{"formula": "antimony telluride", "case": "Te recoil, tetradymite structure, site with 3 Sb neighbours, 140 atoms, T = 0 K, r2SCAN+rVV10 lattice, knock-on along [-1 0.34 0.66 -0.45] at 100° to the closest bond direction, path passing 1.7 Å from the Te atom 3.5 Å ahead", "xc": "r2SCAN molecular dynamics", "remark": "not checked against measurements; an atom ends near the limit at which its site counts as vacant; the damage lies in a narrow window, as a stronger kick left none", "TDE for Frenkel pair production (PKA or any other atom) [eV]": 21.6}